Calculations on an N atom (in a molecule with no bond to the surface; bonded to C and Mo; one of 2 alike) of intact adsorbed Mo(NtBu)2(NMe2)2 on α-cristobalite SiO2(101) with 4.9 single silanols per nm² (coverage 0.61 per nm²) with HSE06 ΔSCF on r²SCAN+rVV10 geometries (remark: its lab check passed, but had no case like this) yield a core-level N 1s binding energy (from the vacuum level of the adsorbate-free surface, calibrated to one measured line) of 403.20 eV.
Calculations on an N atom (bonded to H and 2 C, and to Hf of the surface; donating an H bond to O) of intact adsorbed HNEtMe on hydroxylated monoclinic HfO2(-111) surface (2.3 terminal OH/nm², 2.3 bridging OH/nm²) (coverage = 0.76/nm2) with HSE06 ΔSCF on r²SCAN+rVV10 geometries (remark: its lab check passed, but had no case like this) yield a core-level N 1s binding energy (from the vacuum level of the adsorbate-free surface, calibrated to one measured line) of 404.42 eV.
Calculations on a surface N atom (bonded to 4 Al; 0.1 Å below the adsorbate-free surface's top heavy atom) beside the adsorbed product of the step TiCl4 → TiCl3* + Cl* on clean AlN(10-10) surface (coverage = 1.08/nm2) with PBEsol ΔSCF on r²SCAN+rVV10 geometries (remark: its lab check passed, but had no case like this; the product may have lower forms) yield a core-level N 1s binding energy (from the vacuum level of the adsorbate-free surface, calibrated to one measured line) of 401.27 eV and a core-level N 1s binding-energy shift (relative to the substrate's own line) of -0.08 eV.
Calculations on a surface N atom (bonded to 2 Si, and to Si of the adsorbate; 0.2 Å below the adsorbate-free surface's top heavy atom) beside reacted SiHCl3 (split into Cl2HSi (on N and Si) and Cl (on Si)) on pristine β-Si3N4(0001) (coverage = 0.67/nm2) with PBEsol ΔSCF on r²SCAN+rVV10 geometries (remark: its lab check passed, but had no case like this; the surface is metastable, as it has a lower form; other products may be lower) yield a core-level N 1s binding energy (from the vacuum level of the adsorbate-free surface, calibrated to one measured line) of 403.77 eV and a core-level N 1s binding-energy shift (relative to the substrate's own line) of 0.95 eV.
With r²SCAN ΔSCF on r²SCAN+rVV10 geometries, we obtain for a surface N atom (bonded to 5 Ta, and to Si of the adsorbate; 0.5 Å below the adsorbate-free surface's top heavy atom) beside intact adsorbed trisilylamine on bare, distorted (100) surface of cubic TaN (coverage = 0.65/nm2) (remark: its lab check passed, but had no case like this; the thin slab distorts; the surface is metastable, as it has a lower form; the slab is probably too thin, so it may be 0.4 eV off; at best metastable, as a reacted form is lower; a bond of the surface opens) a core-level N 1s binding energy (from the Fermi level, calibrated to one measured line) of 397.98 eV, a core-level N 1s binding-energy shift (relative to the substrate's own line) of -0.44 eV, an initial-state part of the N 1s shift (relative to the substrate's own line) of -0.69 eV and a final-state (screening) part of the N 1s shift (relative to the substrate's own line) of 0.25 eV.
With HSE06 ΔSCF on r²SCAN+rVV10 geometries, we obtain for an N atom (in C9H17N2Zr; bonded to 2 C and Zr, and to Zr of the surface) of the adsorbed product of the step O-H* + ZrCp(NMe2)3 → O-Zr(C5H5)(NMe2)2* + HNMe2 on (001)-oriented monoclinic ZrO2 after surface hydroxylation (7.5 × 10¹⁴ OH/cm² in bridging sites) (coverage = 0.93/nm2) (remark: its lab check passed, but had no case like this; the product may have lower forms) a core-level N 1s binding energy (from the vacuum level of the adsorbate-free surface, calibrated to one measured line) of 402.92 eV.
With r²SCAN ΔSCF, we obtain for an added N atom (bonded to 3 Pt at 2.03 to 2.11 Å and 2 Hf at 2.36 to 2.74 Å; 1.2 Å outside the electrode's outer plane) at interstitial N (1.2 Å outside the electrode's outer plane) in a stack of monoclinic HfO2(010) between Pt(111) electrodes (remark: atoms' shifts narrowly missed their lab check; one small model of the interface; the oxide's binding energies are probably too high) a core-level N 1s binding energy (from the Fermi level, calibrated to one measured line) of 397.36 eV.
With r²SCAN ΔSCF on r²SCAN+rVV10 geometries, we obtain for an N atom (in C6H18HfN3; bonded to 2 C and Hf, and to W of the surface) of the adsorbed product of the step Hf(NMe2)4 → Hf(NMe2)3* + NMe2* on W(110) with one threefold-site O atom per two top-layer W atoms (2×1 periodicity) (coverage = 0.88/nm2) (remark: its lab check passed, but had no case like this; the product may have lower forms) a core-level N 1s binding energy (from the Fermi level, calibrated to one measured line) of 398.31 eV.